Calculated properties

- NaAuSe₂ in No. 14, (010) surface, slab thickness = 8.4 Å: DFT-HSE06 calculated VBM–CBM gap 0.80 eV
- GdCu in Pm-3m: DFT-HSE06 calculated VBM–CBM gap 0.00 eV
- Sc3Zr in P4/mmm, (110) surface, 9.0 Å film: HSEsol calculated VBM–CBM gap 0.00 eV
- KCaAs in No. 129, (100) surface, slab thickness = 10.1 Å: DFT-HSE06 calculated VBM–CBM gap 1.51 eV
- LiGaO2 in I-42d, (110) surface, 6.3 Å film: DFT-HSE06 calculated VBM–CBM gap 4.39 eV [experimental value: bulk LiGaO2 (Pna21): band gap = 5.2 eV]
- La₃Cu₂Sn₂ in No. 71, (100) surface, slab thickness = 4.4 Å: DFT (LDA) calculated VBM–CBM gap 0.00 eV
- Sc₂IrPt in No. 123, (110) surface, slab thickness = 6.8 Å: DFT-r2SCAN calculated VBM–CBM gap 0.00 eV
- CuAuO₂ in No. 194, (10-10) surface, slab thickness = 5.2 Å: DFT-HSE06 calculated VBM–CBM gap 0.00 eV
- NpAsS in No. 129, (100) surface, slab thickness = 3.8 Å: DFT-PBEsol calculated VBM–CBM gap 0.00 eV
- CaIn₂Ge₂ in No. 164: r²SCAN+D3(BJ)-ATM calculated VBM–CBM gap 0.00 eV
- AgCd2GaSe4 in I-42m: r²SCAN+rVV10 calculated VBM–CBM gap 0.88 eV [experimental value: AgCd2GaSe4 (phase not stated): band gap = 1.7 eV (293 K, approximate value)]
- Pd₆Cu₂Ge in No. 189, (10-10) surface, slab thickness = 12.5 Å: r²SCAN+D3(BJ)+SOC calculated VBM–CBM gap 0.00 eV
- Sr₂PdGa₁₀ in No. 139, (101) surface, slab thickness = 8.6 Å: DFT-HSE06 calculated VBM–CBM gap 0.00 eV
- La2WN4 in Fddd, (001) surface, 6.6 Å film: DFT-HSE06 calculated VBM–CBM gap 2.18 eV
- PbCdBr₂I₂ in No. 12, 2D form, 2-layer-thick film: HSE06+D3(BJ) calculated VBM–CBM gap 3.55 eV
- Ag2Au3Sn in C2: DFT-r2SCAN calculated VBM–CBM gap 0.00 eV
- Sc₅PSe₄ in No. 87, (100) surface, slab thickness = 17.0 Å: DFT-HSE06 calculated VBM–CBM gap 0.00 eV
- ZrMnPt₂, (100)-oriented film, thickness of about 8 Å, with substitution of the outermost Mn by Co: DFT-PBEsol calculated VBM–CBM gap 0.00 eV
- MnFe₂Ni₂ in No. 123, (110) surface, slab thickness = 6.9 Å: DFT-HSE06 calculated VBM–CBM gap 0.00 eV
- TiRuCoAl in No. 216, (110) surface, slab thickness = 10.4 Å: DFT-PBEsol calculated VBM–CBM gap 0.00 eV
- Ru₃Pt₂Ni in No. 8, (010) surface, slab thickness = 8.1 Å: DFT-PBEsol calculated VBM–CBM gap 0.00 eV
- Hf₅ScRu₄Ga₂ in No. 139: rev-vdW-DF2 calculated VBM–CBM gap 0.00 eV
- SrSnO₃ (strontium tin oxide) in No. 63, (110) surface, slab thickness = 12.2 Å: DFT-PBEsol calculated VBM–CBM gap 1.89 eV [experimental value: bulk SrSnO3 (perovskite, Pnma): optical gap = 4.06 eV]
- CrPS₃Te in No. 12, 2D form, 1-layer slab: DFT-HSE06 calculated VBM–CBM gap 1.79 eV
- MgScZr in No. 107: DFT (LDA) calculated VBM–CBM gap 0.00 eV
- LaInPo₂ in No. 38, (010) surface, slab thickness = 8.9 Å: HISS+SOC calculated VBM–CBM gap 0.93 eV
- YWN₃ in No. 12, (010) surface, slab thickness = 5.3 Å: r²SCAN+SOC calculated VBM–CBM gap 0.72 eV
- TiCr₂Te₆ in No. 12: rVV10 calculated VBM–CBM gap 0.00 eV
- TaCuGe in No. 62, (001) surface, slab thickness = 7.4 Å: HSE12s+SOC calculated VBM–CBM gap 0.00 eV
- MgPb₂S₂Se in No. 164, (10-10) surface, slab thickness = 14.0 Å: r²SCAN+rVV10 calculated VBM–CBM gap 0.80 eV
- Sc4SbTe3 in Pmm2: DFT-HSE06 calculated VBM–CBM gap 0.00 eV
- K₂Li₂HfSe₄ in No. 12: DFT-PBEsol calculated VBM–CBM gap 0.95 eV